Computed values

With r²SCAN+rVV10, we obtain for a Pbcn Hf0.5Zr0.5O2 (100) slab in vacuum (6 cation layers) (indexed on a 4.9 × 5.7 × 5.2 Å cell, Hf and Zr in alternate planes, in-plane lattice relaxed, with areas as cut, bare) (remark: not checked against measurements; the k-mesh can miss a band edge) an ionisation potential averaged over the two faces of 7.77 eV, an E_vac − E_CBM averaged over both faces of 3.10 eV and a calculated band gap (counting any surface states) of 4.7 eV.
Calculations on an isolated slab with 7 metal-atom layers built from bulk P21/c HfO2 in the (101) orientation (zero adsorbate coverage) with HSE06 on r²SCAN+rVV10 geometries (remark: this method missed its lab check; the k-mesh can miss a band edge) yield a bulk-referenced ionization potential (average of the two surfaces) of 7.01 eV.
Calculations on a free-standing (010) film of 6 cation layers cut from monoclinic (P21/c) ZrO2 (with 2 × (O replaced by NH) on each face per 27 Å² cell) with one-shot HSE06 on r²SCAN+rVV10 orbitals and geometries (remark: not checked against measurements; sensitive to the arrangement of H; the k-mesh can miss a band edge) yield an ionisation potential averaged over the two faces of 6.58 eV, an E_vac − E_CBM averaged over both faces of 1.56 eV and a calculated band gap (counting any surface states) of 5.0 eV.